Computed values

1. In7GaS8 (Cm): r2SCAN+D3(BJ) (remark: doubtful: it includes the strain energy of another functional's geometry) formation energy referenced to the P63/mmc phases of GaS and InS 11.10 meV per atom